Calculated properties

Task: estimate the PBEsol result for tetragonal RhMn3Ti4 (space group #123).
Answer: volume 13.1 Å^3/atom

Task: estimate the PET-MAD-S 1.6 (machine-learned potential) result for LiPt4PdSb (space group P4/mmm).
Answer: volume 16.5 Å^3/atom

Task: estimate the PBEsol result for orthorhombic ordered HfGa0.75Al0.25 (space group #25).
Answer: volume 18.3 Å^3/atom

Task: estimate the PET-MAD-S 1.6 (machine-learned potential) result for rhombohedral Zn2CdBa (space group #160).
Answer: volume 27.1 Å^3/atom